Relaxed structures from a DFT study of one Re atom on free-standing monolayer h-BN with a 21.8° tilt boundary of pentagons and heptagons, with N-N bonds

They can include metastable forms and reference structures, such as a clean host or a free molecule. Learned potentials proposed many of the starting structures, and made any amorphous part.

A slab (B48N48Re, net moment 1 μB), relaxed in r2SCAN+rVV10:
97
Lattice="13.253 0 0 0 19.338 0 0 0 14" pbc="T T F"
N 9.549 0.001 5.522
N 2.919 0.002 5.604
N 5.162 0.714 5.741
N 11.784 0.713 5.696
B 3.789 1.112 5.746
B 10.409 1.109 5.653
B 3.786 18.229 5.667
B 10.41 18.231 5.661
N 5.16 18.622 5.701
N 11.785 18.621 5.712
B 8.155 0.001 5.795
N 9.926 2.397 5.91
N 3.295 16.932 5.862
N 9.92 16.942 5.896
B 12.798 17.644 5.939
B 6.176 17.651 5.929
N 7.586 17.976 5.949
B 1.525 19.304 5.856
N 7.592 1.362 5.966
B 6.18 1.682 5.981
B 12.787 1.67 6.004
N 3.312 2.383 6.046
B 1.872 16.794 6.019
B 8.494 16.815 6.042
N 0.958 17.951 5.951
N 0.935 1.307 6.124
B 8.499 2.523 6.068
B 4.272 15.922 6.139
N 5.683 16.272 6.116
N 12.306 16.271 6.13
N 12.313 3.049 6.22
N 5.692 3.054 6.21
B 10.9 3.402 6.218
B 10.893 15.929 6.168
B 4.279 3.392 6.296
N 1.4 15.464 6.296
N 8.026 15.48 6.325
B 1.905 2.472 6.44
N 8.033 3.854 6.372
B 6.614 15.2 6.374
B 13.239 15.195 6.369
N 1.398 3.851 6.514
B 6.621 4.129 6.451
B 13.249 4.13 6.488
N 10.42 4.718 6.544
B 2.355 14.402 6.54
N 3.79 14.607 6.465
N 10.414 14.615 6.496
N 3.794 4.705 6.649
B 8.984 4.922 6.613
B 8.978 14.413 6.569
B 2.356 4.914 6.71
N 12.774 5.476 6.739
B 4.741 13.547 6.728
B 11.365 13.551 6.742
N 6.146 13.86 6.671
N 12.771 13.858 6.67
N 6.151 5.467 6.758
B 4.743 5.774 6.848
B 11.37 5.785 6.788
N 1.875 13.101 6.909
N 8.5 13.108 6.929
N 1.876 6.234 7.01
N 8.505 6.229 6.97
B 0.455 6.53 7.035
B 7.083 6.525 7.026
N 4.277 12.214 7.046
B 0.453 12.806 6.963
B 7.079 12.809 6.974
N 4.28 7.118 7.131
N 10.905 7.124 7.083
N 10.902 12.217 7.055
B 11.813 11.076 7.249
B 2.85 12.084 7.214
B 9.475 12.087 7.225
B 2.852 7.255 7.289
B 9.478 7.255 7.252
N 6.599 7.879 7.317
N 13.223 7.884 7.319
B 5.189 8.262 7.29
B 11.814 8.267 7.27
B 5.187 11.074 7.252
N 6.596 11.461 7.285
N 13.223 11.46 7.277
N 4.638 9.671 7.407
N 11.264 9.673 7.395
B 0.967 8.846 7.641
B 7.595 8.843 7.631
B 3.198 9.676 7.638
B 9.824 9.673 7.625
B 0.967 10.505 7.619
B 7.593 10.502 7.618
N 2.365 8.502 7.712
N 8.994 8.497 7.691
N 8.992 10.85 7.676
N 2.365 10.852 7.678
Re 1.396 1.529 8.477

A slab (B48N48Re, net moment 3 μB), relaxed in r2SCAN+rVV10:
97
Lattice="13.253 0 0 0 19.338 0 0 0 14" pbc="T T F"
B 12.659 17.157 5.332
N 12.174 15.814 5.456
N 11.814 18.314 5.5
N 0.754 17.544 5.685
B 13.189 14.885 5.928
B 10.781 15.722 5.873
B 1.815 16.612 5.942
N 9.864 16.887 5.919
N 1.372 15.225 5.971
B 10.447 18.195 5.967
N 3.212 16.953 6.209
B 8.473 16.802 6.327
B 2.335 14.261 6.446
N 10.339 14.476 6.424
B 4.222 15.931 6.393
N 12.731 13.643 6.497
N 3.764 14.56 6.537
N 5.64 16.296 6.496
B 6.145 17.69 6.534
N 7.592 17.998 6.517
B 3.665 18.285 6.476
N 7.99 15.462 6.566
N 5.079 18.655 6.594
N 9.718 19.303 6.577
B 11.317 13.429 6.729
B 8.929 14.362 6.728
B 6.577 15.207 6.675
B 8.259 19.329 6.71
N 2.839 0.083 6.775
N 5.136 0.718 6.923
N 1.858 12.994 6.925
B 4.717 13.536 6.933
B 0.433 12.699 7.019
N 6.118 13.863 6.961
B 1.457 0.305 7.068
B 3.769 1.128 7.075
N 7.653 1.329 7.067
B 6.215 1.652 7.142
Re 12.976 18.511 7.074
B 10.546 0.997 7.16
N 8.469 13.104 7.233
N 4.268 12.214 7.322
N 10.873 12.192 7.334
B 7.051 12.832 7.336
B 8.562 2.475 7.358
N 11.942 0.748 7.491
N 9.999 2.29 7.459
N 3.35 2.407 7.498
N 5.741 3.041 7.459
B 2.838 12.081 7.452
N 1.025 1.584 7.579
B 4.34 3.417 7.633
N 8.085 3.838 7.594
B 6.67 4.132 7.634
N 13.213 11.459 7.631
B 9.454 12.114 7.599
B 12.854 1.836 7.684
B 1.954 2.654 7.701
B 5.179 11.13 7.734
B 11.797 11.099 7.701
B 10.918 3.382 7.761
B 9.009 4.936 7.842
N 6.582 11.518 7.771
N 12.345 3.149 7.866
N 10.44 4.728 7.904
N 3.848 4.754 7.923
N 6.191 5.499 7.86
N 1.459 3.959 7.974
B 0.039 4.221 8.005
B 4.79 5.836 7.986
B 7.11 6.584 8.043
B 2.42 5.012 8.061
N 12.804 5.559 8.128
B 11.388 5.827 8.07
N 8.528 6.277 8.055
B 5.209 8.354 8.149
N 11.259 9.749 8.103
N 4.645 9.761 8.085
N 2.363 10.959 8.143
N 4.31 7.2 8.175
N 10.921 7.19 8.16
N 6.618 7.962 8.188
B 11.827 8.352 8.212
B 0.967 10.608 8.174
B 7.583 10.606 8.217
N 8.984 10.954 8.234
N 1.919 6.335 8.282
B 0.489 6.632 8.282
B 9.489 7.334 8.26
B 3.21 9.807 8.341
B 9.819 9.78 8.331
B 2.892 7.379 8.397
N 13.241 8 8.37
B 7.6 8.957 8.415
N 8.995 8.619 8.54
B 0.989 8.994 8.539
N 2.396 8.667 8.668

A slab (B48N48Re, net moment 3 μB), relaxed in r2SCAN+rVV10:
97
Lattice="13.253 0 0 0 19.338 0 0 0 14" pbc="T T F"
N 12.305 16.098 5.652
B 12.794 17.442 5.708
B 1.942 16.691 5.791
N 3.352 16.976 5.828
N 0.986 17.809 5.759
B 0.01 15.049 5.877
N 1.44 15.353 5.854
B 10.884 15.896 5.929
B 3.822 18.314 5.996
N 2.931 0.095 6.093
B 4.321 15.947 6.097
N 9.961 17.016 6.078
N 11.91 18.494 6.093
B 1.554 19.143 6.11
N 12.784 13.742 6.24
B 2.395 14.323 6.196
N 10.411 14.566 6.198
N 3.825 14.594 6.254
N 8.055 15.502 6.344
N 5.72 16.321 6.26
B 8.541 16.862 6.322
N 5.162 18.686 6.349
B 11.368 13.49 6.421
B 8.988 14.398 6.416
B 6.644 15.225 6.397
B 6.216 17.714 6.394
B 10.506 18.301 6.384
N 7.641 18.018 6.545
N 1.896 13.035 6.578
B 4.765 13.543 6.592
N 6.165 13.871 6.59
B 0.469 12.736 6.657
N 5.109 0.715 6.779
B 3.702 1.092 6.8
N 8.506 13.097 6.767
N 4.294 12.215 6.937
N 10.905 12.201 6.894
B 7.088 12.816 6.887
B 8.256 19.33 6.916
B 2.864 12.079 7.045
N 9.71 19.305 7.024
B 6.161 1.625 7.145
B 9.48 12.098 7.111
N 7.598 1.301 7.208
B 11.811 11.09 7.24
N 13.227 11.459 7.167
B 5.19 11.103 7.3
N 6.596 11.496 7.284
Re 13.231 19.097 7.327
N 3.206 2.26 7.444
N 5.644 2.984 7.443
B 8.487 2.447 7.554
B 4.214 3.303 7.577
N 7.997 3.811 7.612
B 6.58 4.084 7.584
N 4.635 9.729 7.648
N 11.256 9.735 7.633
B 10.471 0.975 7.742
N 6.116 5.458 7.704
B 0.97 10.579 7.668
B 7.59 10.581 7.708
N 2.366 10.924 7.652
N 8.989 10.927 7.699
N 3.762 4.665 7.803
B 8.931 4.917 7.767
B 4.712 5.766 7.784
N 8.463 6.268 7.819
B 7.045 6.556 7.796
N 4.259 7.149 7.847
N 10.88 7.178 7.837
N 6.574 7.942 7.846
B 5.168 8.311 7.777
B 11.8 8.332 7.802
B 9.813 9.762 7.842
N 9.887 2.278 7.868
B 1.803 2.453 7.859
N 10.358 4.729 7.894
B 2.333 4.913 7.928
B 11.334 5.812 7.91
B 9.447 7.321 7.923
N 13.21 7.977 7.948
B 3.195 9.768 7.86
B 10.815 3.384 8.035
N 1.375 3.84 8.008
N 12.748 5.534 7.986
N 1.861 6.274 7.998
B 0.441 6.6 7.987
B 2.839 7.325 8.02
B 7.573 8.947 7.975
B 0.964 8.971 8.04
B 13.216 4.183 8.096
N 8.969 8.622 8.094
N 0.826 1.417 8.172
N 12.226 3.17 8.243
N 2.361 8.637 8.174
N 11.79 0.747 8.263
B 12.701 1.845 8.348

A slab (B48N48Re, net moment 1 μB), relaxed in r2SCAN+rVV10:
97
Lattice="13.253 0 0 0 19.338 0 0 0 14" pbc="T T F"
Re 12.298 0.015 4.846
N 11.809 18.062 6.148
N 11.809 1.295 6.158
N 9.65 0.008 6.666
B 10.448 1.221 6.677
B 10.448 18.133 6.667
N 2.914 0.007 6.864
B 1.48 0.007 6.982
B 3.787 1.111 7.046
B 12.803 1.899 7.014
B 12.802 17.452 6.999
B 3.787 18.241 7.038
B 8.257 0.006 7.132
N 5.17 0.721 7.115
N 5.17 18.63 7.11
N 0.925 1.411 7.168
N 0.925 17.939 7.157
N 3.302 2.397 7.323
N 3.302 16.953 7.306
N 9.952 16.979 7.341
N 7.638 1.341 7.372
B 6.21 1.662 7.385
N 9.953 2.37 7.358
B 1.868 2.531 7.445
B 1.868 16.818 7.427
B 6.209 17.688 7.375
N 7.638 18.009 7.364
B 8.533 16.855 7.545
B 8.533 2.494 7.561
N 5.708 3.034 7.636
B 4.289 15.963 7.641
N 12.323 16.234 7.632
N 5.708 16.314 7.618
N 12.324 3.114 7.653
B 4.289 3.385 7.661
B 10.905 3.4 7.708
B 10.905 15.947 7.686
N 1.417 3.853 7.84
N 1.417 15.495 7.817
N 8.054 3.813 7.925
B 6.639 4.098 7.94
B 6.639 15.249 7.92
N 8.054 15.534 7.904
B 0.011 4.144 7.974
N 3.812 4.698 8.023
N 3.812 14.649 8
B 0.011 15.204 7.951
N 10.428 4.687 8.133
B 2.376 4.907 8.109
B 2.376 14.44 8.086
N 10.428 14.659 8.109
B 8.994 4.888 8.188
N 6.169 5.444 8.233
N 6.169 13.903 8.212
B 8.994 14.459 8.166
N 12.792 5.461 8.332
B 4.763 5.763 8.275
B 4.763 13.585 8.255
N 12.792 13.886 8.308
B 11.383 5.758 8.382
B 11.383 13.59 8.36
N 1.898 6.213 8.493
N 8.517 6.203 8.52
B 7.097 6.506 8.524
N 4.3 12.24 8.545
B 7.096 12.842 8.505
N 1.898 13.135 8.47
N 8.517 13.144 8.5
B 0.477 6.519 8.572
N 4.3 7.109 8.562
N 10.921 12.244 8.638
B 0.477 12.828 8.551
N 10.921 7.104 8.655
B 2.874 7.244 8.74
B 5.207 8.259 8.731
B 5.207 11.091 8.721
B 2.874 12.105 8.722
B 9.489 7.239 8.783
N 6.613 7.869 8.775
N 13.244 7.876 8.843
B 11.831 8.258 8.812
N 4.662 9.675 8.847
B 11.831 11.091 8.802
N 6.613 11.48 8.763
N 13.244 11.473 8.829
B 9.489 12.11 8.767
N 11.283 9.675 8.919
B 0.994 8.846 9.117
B 7.604 8.844 9.073
B 3.224 9.676 9.078
B 9.836 9.675 9.107
B 0.994 10.505 9.11
B 7.604 10.507 9.067
N 2.393 10.852 9.141
N 9.001 10.85 9.145
N 2.393 8.499 9.151
N 9.001 8.501 9.154
